Calculated properties

| crystal | space group | system | method | calculated band gap E_g [eV] |
|---|---|---|---|---|
| HfCuSiAs(100) slab | P4/nmm | d_slab = 3.6 Å | HSE | 0.00 |